DFT results

When individual Au atom on a free-standing 1H-WS2 membrane with a defect cut from its upper face by removing one W and three S atoms bonded to it is calculated with r2SCAN+rVV10 (remark: this method missed its lab check), the binding energy at the most stable site, relative to the free atom (positive = bound) is 3.40 eV, the E_TS (through-sheet penetration, free atom = 0) is -2.83 eV, the energy at the most stable site relative to bulk Au is 0.42 eV, the energy of the penetration transition state referenced to bulk Au is 0.98 eV, the energy of the lowest-energy site referenced to the adatom on the pristine sheet is -2.43 eV and the ΔE_TS for passing through the sheet (ref. adatom on pristine sheet) is -1.87 eV.
When an O atom (bonded to 1 Ga and 3 Zn; 3.11 Å from the defect) at interstitial H (charge -1; as H on metal; nearest metals Zn at 1.6 Å, Zn at 1.7 Å, Ga at 2.3 Å, Zn at 2.9 Å and Zn at 3.0 Å) in amorphous In-Ga-Zn oxide (In:Ga:Zn = 1:3:6) is calculated with HSE06 on r2SCAN geometries (remark: such values missed their lab check; a learned potential made the glass; usually not the lowest form at this charge), the electric quadrupole coupling constant C_Q of the O-17 nucleus is 1.45 MHz.
We ran ωB97M-V//ωB97X-D3(BJ) on the gas-phase dissociative electron attachment e⁻ + Mo(NtBu)Cl → Mo(NtBu)⁻ + Cl (remark: not checked against measurements) and found that its thermodynamic threshold (T = 0 K) is 4.21 eV.
We ran HSE06 on r2SCAN+rVV10 geometries on vacancy-compensated Mg-doped ZrO2 (monoclinic, P21/c) with 3.12% Mg on cation sites and 1.56% vacancies on O sites (polar-phase (111) in-plane lattice, ε_∥ = +2%, this phase in its lowest-energy epitaxial orientation, single quasirandom Zr31MgO63 supercell) (remark: not checked against measurements) and found that its energy relative to the polar orthorhombic Pca2_1 film is -13.2 meV per formula unit.
We ran r2SCAN+rVV10 on BuSH adsorbed on TiN(111), with a full layer of O in the places of the next N (molecular adsorbate, areal density 1.08 nm⁻²) (remark: an idealized termination) and found that its E_def(surface) is 0.60 eV, its E_def(adsorbate) is 0.04 eV, its interaction energy (E_int) of the distorted fragments, adsorbate and surface is -1.25 eV and its E_ads,nl (nonlocal dispersion part of the adsorption energy) is -0.43 eV.
When the reaction Al* + NH3(g) → Al(NH3)* at a top Al atom (originally bonded to 5 F) on (11-20) face of alpha-AlF3 (surface area of 1.39 nm² per cell) is calculated with RPBE//r2SCAN+rVV10 (remark: not checked against measurements), the ligand uptake energy (negative = exothermic) is -1.56 eV.
We ran DFT (r2SCAN) on an In atom (bonded to 7 O; to 6 O without the defect; 3.52 Å from the defect) at interstitial H (charge -1; as H on metal; nearest metals Zn at 1.6 Å, Zn at 1.7 Å, In at 2.6 Å, In at 2.7 Å and In at 3.5 Å) in amorphous indium gallium zinc oxide with an atomic ratio of In:Ga:Zn = 3:1:1 (remark: such values missed their lab check, which had only other elements; a learned potential made the glass; usually not the lowest form at this charge; includes a lasting rearrangement of the glass) and found that its ¹¹⁵In C_Q is -207 MHz and its η (EFG) is 0.65.
When F-substituted 4H-SiC(0001):OH (initially one OH per top-layer Si, 12.2 OH nm⁻² replaced) (surface area of 0.98 nm² per cell) is calculated with r2SCAN+rVV10 (remark: a rebuilt layer, which a real surface needn't reach; on the hexagonally stacked one of this polytype's two terraces; the starting surface has a lower form), the number of broken back bonds per cell is 12.
We ran rev-vdW-DF2 on r2SCAN+rVV10 geometries on Re adatom on free-standing DV-graphene with 4 rim C atoms exchanged for N (remark: the same calculation in r2SCAN+rVV10 missed its lab check) and found that its energy of the lowest-energy site referenced to the adatom on the pristine sheet is -6.87 eV and its ΔE_TS for passing through the sheet (ref. adatom on pristine sheet) is -6.78 eV.
When oxygen vacancy (V_O) in amorphous indium gallium zinc oxide with In:Ga:Zn = 1:3:2 (avg. over sites) is calculated with HISS (remark: a learned potential made the glass; not checked against measurements), the E_a,min (single vacancy hop, q = +2) is 0.71 eV.
When one lithium atom on an unsupported, defect-free hexagonal bilayer of SiO2 is calculated with r2SCAN+rVV10 (remark: not checked against measurements), the activation energy for penetration of the sheet from the site where it lands is 0.52 eV.
We ran optB86b-vdW on 3L-MoSe2 in the AbA/BcB/CaC configuration (registry given bottom first, anions in caps) (remark: not checked against measurements) and found that its valence-band maximum (VBM) vs. vacuum above the slab is -5.282 eV and its conduction band edge E_c relative to the vacuum level on the upper side is -4.246 eV.
We ran transition-state theory on rev-vdW-DF2//r2SCAN+rVV10 on the etch step (*Ge)2SiCl2 + HCl(g) → (*Ge)SiCl3 + *GeH (HCl breaking the Si-Ge back bond; once the site has reacted with 1 Cl2; Ge in place of three of the site's Si neighbours) on Si(100)(2×1)-Cl, one Cl atop each dimer atom (surface area of 1.18 nm² per cell) (remark: r2SCAN+rVV10 missed its lab check on barriers; a lower path may exist; includes the strain of a crowded layer) and found that its log10 of the rate in s⁻¹ at which a free site reacts over the barrier with the gas at 1 Torr, 25 °C is -22.6, its log10 of the rate in s⁻¹ at which a free site reacts over the barrier with the gas at 1 Torr, 250 °C is -12.0, its log10 of the rate in s⁻¹ at which a free site reacts over the barrier with the gas at 1 Torr, 600 °C is -6.1 and its log10 k (k in s⁻¹) at 25 °C, starting from the adsorbed state is -16.5.
When the gas-phase dissociative electron attachment e⁻ + PtO(OH)2 → Pt(OH)2 + O⁻ is calculated with ωB97M-V//ωB97X-D3(BJ) (remark: not checked against measurements; unsure, as CCSD(T) disagrees; a ground state's spin is unsure), the thermodynamic threshold (T = 0 K) is 1.34 eV.
When gaseous TaO2I (name: iododioxotantalum) is calculated with ωB97M-V without VV10//ωB97X-D3(BJ), the net dipole moment is 4.87 D.
We ran DFT (r2SCAN) on an O atom (bonded to 2 In and 2 Ga; 3.70 Å from the defect) at an O vacancy holding one H (charge +1; as H on metal; the missing O was bonded to 3 In and 1 Zn; nearest metals In at 2.1 Å, In at 2.3 Å, Zn at 2.3 Å, In at 2.4 Å and Zn at 3.2 Å) in amorphous indium gallium zinc oxide with an atomic ratio of In:Ga:Zn = 4:2:3 (remark: such values missed their lab check; a learned potential made the glass) and found that its electric quadrupole coupling constant C_Q of the O-17 nucleus is 3.30 MHz and its η (EFG) is 0.27.
We ran HISS on N_{i} in monoclinic InGaZnO4 (P2/m, no. 10) (cation-ordered structure, total magnetic moment 0 μB for q = +3 and 1 μB for q = +2) (remark: an unsure charge correction; such values missed their lab check) and found that its Franck–Condon relaxation energy in charge state +3 after a vertical transition from charge state +2 is 1.55 eV, its Huang–Rhys factor in charge state +3, starting from the geometry of charge state +2 is 46, its effective mode energy in charge state +3, one-dimensional +3/+2 configuration coordinate is 31 meV, its Franck–Condon relaxation energy in charge state +2 after a vertical transition from charge state +3 is 1.64 eV, its Huang–Rhys factor in charge state +2, starting from the geometry of charge state +3 is 49 and its effective mode energy in charge state +2, one-dimensional +3/+2 configuration coordinate is 31 meV.
We ran r2SCAN-D4/SMD//B3LYP-D4 on aqueous-phase oxidation by peroxyacetic acid of the Si-Si bond in silicon modeled as a SiH2(OH)-SiH2SiH3 cluster (3 additional explicit water molecules, 1 M etchant, stepwise oxidation) (remark: this method missed its lab check) and found that its G(reactant complex) − G(separated reactants) at 25 °C is 16.3 kJ/mol, its free energy of activation from the separated reactants to the first transition state at 25 °C (Si–O bond formation with 3 hydrogen transfers) is 58.9 kJ/mol, its ΔG(separated reactants → intermediate adduct) at 25 °C is 60.3 kJ/mol, its G_rel of TS2 (Si–O formation, Si–Si and O–O scission, 25 °C, zero at isolated reactants) is 44.9 kJ/mol and its relative free energy of the product complex (PC) at 25 °C, with the sum of the isolated reactants set to zero is -497.3 kJ/mol.
When I on As's site in zinc-blende GaAs (F-43m) (charge +2, no free-carrier scattering, 1e20 defects/cm³) is calculated with PBEsol (partly with r2SCAN force constants) + T-matrix and Boltzmann transport (remark: the same calculation in r2SCAN missed its lab check on dopants that give free carriers), the mean inverse phonon lifetime at 0.5 THz from the defect mass difference alone is 0.0078 ns⁻¹, the mean inverse phonon lifetime at 1 THz from the defect mass difference alone is 0.18 ns⁻¹, the mean inverse phonon lifetime at 1.5 THz from the defect mass difference alone is 2.2 ns⁻¹, the mean inverse phonon lifetime at 2 THz from the defect mass difference alone is 12 ns⁻¹, the mean inverse phonon lifetime at 3 THz from the defect mass difference alone is 6.3 ns⁻¹ and the mean inverse phonon lifetime at 4 THz from the defect mass difference alone is 4.7 ns⁻¹.
We ran a collision-limit estimate on CCSD(T)//PBE0-D3(BJ) on the gas-phase reaction AlCpCl2 → AlCl2 + Cp (remark: not checked against measurements) and found that its log10 of the upper limit to the high-pressure-limit rate constant (s⁻¹) at 200 °C is -17.3, its log10 of the upper limit to the high-pressure-limit rate constant (s⁻¹) at 300 °C is -10.9 and its log10 of the upper limit to the high-pressure-limit rate constant (s⁻¹) at 400 °C is -6.4.
When CF4(a) → CF3(a) + F(a) on the Ir(211) facet is calculated with rev-vdW-DF2 (remark: not checked against measurements), the reaction energy with each species adsorbed separately is -0.96 eV.
We ran harmonic transition-state theory on rev-vdW-DF2 on H2O(a) → OH(a) + H(a) on the Al-terminated (110) face of Al3Ti (remark: this method missed its lab check on barriers) and found that its base-10 logarithm of the forward reaction rate constant in s⁻¹ at 200 °C is 8.1, its base-10 logarithm of the forward reaction rate constant in s⁻¹ at 300 °C is 8.8, its base-10 logarithm of the forward reaction rate constant in s⁻¹ at 400 °C is 9.3, its lg(k_rev/s⁻¹) at 300 °C, site-normalised, unit coverages is 1.0 and its log₁₀ of the surface reaction probability per collision from the gas phase at 300 °C is -2.2.
We ran rev-vdW-DF2//r2SCAN+rVV10 on the reaction HfCl4 → HfCl3* + Cl* at a full inhibitor layer of acetylacetone (enol) (bound by Hacac → C5H7O2* + ½ H2; 2.5 per nm²) on clean (0001) facet of Ru (A = 1.57 nm² per cell) (remark: not checked against measurements; the inhibitors move aside, over an unknown barrier) and found that its E_TS relative to the separated reactants is -0.52 eV, its activation barrier relative to the adsorbed state is 0.47 eV, its shift of the transition-state energy by the inhibitor, inhibited less uninhibited surface, each at its best site is 1.81 eV and its reaction energy before product desorption, relative to the separated reactants is -1.02 eV.
We ran RPBE on RuAl (CsCl-type) Σ9[1-10](221) STGB with Si on Al sites (number of solute atoms per unit GB area = 1.25 nm⁻²) (remark: not checked against measurements) and found that its segregation energy from the same sort of site in bulk RuAl (negative if bound) at the most stable site is -0.32 eV.
We ran PBEsol on r2SCAN+rVV10 geometries on a free-standing (011) film of 8 cation layers cut from polar orthorhombic (Pca21) Hf0.5Zr0.5O2 (polar axis c, Hf and Zr in alternate planes, at -1.5% biaxial strain, bare, faces named by its polarization as cut) (remark: not checked against measurements; the film left that phase as it relaxed, and what it became depends on the search) and found that its slab excess energy over the equally strained bulk, divided by the combined area of both faces is 1.230 J m⁻², its energy with respect to strain-free monoclinic bulk (P21/c) is 418.9 meV per cation and its vacuum level of the positively polarized surface relative to the negatively polarized surface is 0.00 eV.
When an O atom (neighbours Ga at 1.85 Å (which has 4 O), Ga at 1.86 Å (3 O), In at 2.13 Å (6 O); 2.84 Å from the defect) at an O vacancy (charge +1; the missing O was bonded to 1 Ga and 3 Zn; nearest metals Ga at 1.6 Å, Zn at 2.0 Å, Zn at 2.1 Å, Zn at 2.3 Å and Zn at 3.3 Å) in amorphous indium gallium zinc oxide with an atomic ratio of In:Ga:Zn = 1:1:2 is calculated with DFT (r2SCAN) (remark: a learned potential made the glass; this form is never the stable one in HSE06), the N_s↑ − N_s↓ in the atom's PAW sphere is 0.004 electrons and the p component of the local spin magnetization in the PAW sphere is 0.047 electrons.
When a free pair of neutral argon and bromine atoms (head-on approach along the lowest potential curve found, at the stated c.m. energy) is calculated with scalar-relativistic Hartree-Fock (remark: not checked against measurements), the apsis of the collision at 1 eV is 2.472 angstrom, the apsis of the collision at 3 eV is 2.121 angstrom, the apsis of the collision at 10 eV is 1.737 angstrom, the apsis of the collision at 30 eV is 1.379 angstrom, the apsis of the collision at 100 eV is 1.063 angstrom and the apsis of the collision at 300 eV is 0.783 angstrom.
We ran optB86b-vdW on an antiparallel bilayer of SnSe2 on ZrSe2 sliding from AbC AcB to AbC BaC stacking (sites lettered from the bottom, anions in capitals, strained to a common lattice) (remark: not checked against measurements; sensitive to the choice of valence shells) and found that its interlayer binding energy (in AbC AcB stacking) is 21.59 meV/Å², its sliding barrier (out of AbC AcB stacking) is 22.86 meV per unit cell, its sliding barrier per area (out of AbC AcB stacking) is 1.832 meV/Å², its sliding barrier (out of AbC BaC stacking) is 7.65 meV per unit cell and its peak interlayer shear stress (out of AbC AcB stacking) is 377 MPa.
We ran r2SCAN+rVV10 on individual Rh atom on a free-standing 1H-WS2 membrane with a defect cut from its upper face by removing one W and three S atoms bonded to it (at the first-order saddle point of the penetration path) and found that its energy penalty for distorting the sheet is 1.54 eV.
When the reaction HfCp(NMe2)3 → C11H22HfN3* + H* (by C-H scission; HfCp(NMe2)3 = (cyclopentadienyl)tris(dimethylamido)hafnium) at a full inhibitor layer of iodoethane (bound by EtI → C2H5* + I*; 2.7 per nm²), less one molecule per cell, on bare Cu(111) (1.48 nm² cell, gas at 10 Pa) is calculated with transition-state theory on optB88-vdW//r2SCAN+rVV10 (remark: not checked against measurements; a product has no bond to the surface, and might desorb; assumes that the H is carried off; with estimated vibrations), the log10 of the net rate per site in s⁻¹ at 150 °C, for this reaction in the absence of competing ones is 3.9, the log10 of the net rate per site in s⁻¹ at 250 °C, for this reaction in the absence of competing ones is 2.9 and the log10 of the net rate per site in s⁻¹ at 350 °C, for this reaction in the absence of competing ones is 2.1.
When Al(CH3)F2 adsorbed at the Al-terminated γ-TiAl(110) surface is calculated with RPBE//rev-vdW-DF2 (remark: the same calculation in rev-vdW-DF2 missed its lab check on binding energies), the harmonic Gibbs free energy of adsorption at 10 Pa and 200 °C is 0.03 eV, the harmonic Gibbs free energy of adsorption at 10 Pa and 300 °C is 0.30 eV and the harmonic Gibbs free energy of adsorption at 10 Pa and 400 °C is 0.56 eV.
We ran ωB97M-V/C-PCM//B3LYP-D4 with no outer waters and a literature proton hydration energy on the solution-phase equilibrium [CuF(H2O)5]⁺ ⇄ [CuF(OH)(H2O)3] + H⁺ + H2O (solvent: water) (remark: the same calculation in ωB97M-V/SMD missed its lab check) and found that its pKa (25 °C) is 5.6.